DFT results

MoFe₃Co (P1) by PBEsol → atomic volume 12 Å³/atom
Y₄Ir₇Ge₆ (Im3̄m), germanium-site tin (SnGe), with 8.33% tin by HISS → D(E) averaged from about 0.4 eV below to about 0.4 eV above EF 0.270 states/eV per atom
YPdAl(001) slab (Pnma), 3.8 Å thick film by r2SCAN → work function Φ 2.8 eV
W (Pm-3n), Mn substituting for W (12-fold site), 1 in 32 by PBEsol → D(E) averaged from about 0.4 eV below to about 0.4 eV above EF 0.492 states/eV per atom, electron spin polarization in an energy window around EF 5.28 %, total spin magnetic moment of the cell 0.983 Bohr magnetons, largest local spin magnetic moment μ_spin 1.147 Bohr magnetons
RhIn₂(111) slab (Fm3̄m), 3.6 Å thick film by r2SCAN → surface energy γ 0.9 J m-2
NbTi₂Te₂Se₄ (C2/m) by optB88-vdW → D(E) averaged from about 0.4 eV below to about 0.4 eV above EF 0.533 states/eV per atom
Ca₆NiSb₂(101̄0) slab (P6̄2m), 7.1 Å thick film by LDA (remark: doubtful: it includes the strain energy of another functional's geometry) → surface energy γ 0.7 J m-2
Nb₂Mn₃Ge (R3̄m) by SOGGA → E_f -0.3 eV atom⁻¹
LaSc₂Ga₂(100) slab (I4/mmm), 4.4 Å thick film by rMS-RPBEl → work function Φ 2.6 eV
MgCdS2 (Pmmn), (010) surface, 15.9 Å film by HSE06 → surface energy γ 0.4 J m-2
Rb₂KCu₃AsP (R3m) by MS1 → electron effective mass 0.51 mₑ
V₂MnSn₅Si (C2) by r2SCAN (remark: doubtful: it includes the strain energy of another functional's geometry) → E_f 0.2 eV atom⁻¹